First-principles data

α-Al2O3 (R-3c), hafnium-calcium pair (Hf_Al–Ca_Al), charge +1, spin 1/2, about C1 symmetry, nucleus: Al with 6 O at 1.80 to 2.01 Å, 1.97 Å from the atom with the most spin by PBEsol on HSE06 geometries (remark: the isotropic part lacks core polarization) → isotropic ²⁷Al hyperfine coupling a -12.7 MHz, axial ²⁷Al hyperfine coupling b (A∥ = a + 2b) -0.58 MHz
wurtzite AlN (P63mc), nitrogen-scandium pair (N_i–Sc_Al), charge +2, spin 1/2, about Cs symmetry, nucleus: Al with 4 N at 1.86 to 1.92 Å, 3.37 Å from the atom with the most spin, mean of 2 alike by r2SCAN on HSE06 geometries (remark: the isotropic part lacks core polarization) → isotropic ²⁷Al hyperfine coupling a 2.77 MHz, axial ²⁷Al hyperfine coupling b (A∥ = a + 2b) 0.36 MHz